First-principles data

A (110) slab of BMo4Si [P4/mcc] (slab thickness = 8.1 Å) was studied in HSE06, where its vacuum work function equals 4.2 eV.